Simulation summary

| Formula | Case | Functional | Remark | E_bind of H (isolated-atom reference, positive = stable against loss of the atom), same charge 0 with and without the atom [eV] |
|---|---|---|---|---|
| substitutional N on an O site with added H near the amorphous HfO₂/amorphous In₂O₃ interface | distance from interface 1 into the amorphous In₂O₃: 2.3 Å | r2SCAN meta-GGA | one site in one model; the passivant doesn't stay bonded at the defect; its depth differs with its charge; not checked against measurements | 4.44 |